otherwise H-covered Si(001)-2×1, band of the antisymmetric deformation of GeH3 bonded to Ge (mixed with the antisymmetric deformation of GeH3 bonded to Si; 3 modes per cell) at the reacting site after the step Ge2H6(g) → GeH3* + GeH3* (at neighbouring atoms of two dimers in one row (bare Si and bare Ge)), 2.4 nm² cell; GGA-PBEsol (remark: the product may have lower forms); intensity-weighted harmonic frequency ΣI_iω_i/ΣI_i: 833 cm^-1
amorphous SiO2 with a surface OH density of 4.1 nm⁻², band of the bend of CH bonded to two C and Hf (the 6th highest in wavenumber of 6 such; 3 modes per cell) at the reacting site after the step O-H* + O-Hf(C5H5)(NMe2)2* → (O)2Hf(C5H5)(NMe2)* + HNMe2 (earlier: HfCp(NMe2)3 binds at O-H and loses NMe2 as HNMe2), A_cell = 1.5 nm²; GGA-PBEsol (remark: such values missed their lab check in r2SCAN+rVV10; one small patch, and a learned potential made the glass; the product may have lower forms); intensity-weighted harmonic frequency ΣI_iω_i/ΣI_i: 805 cm^-1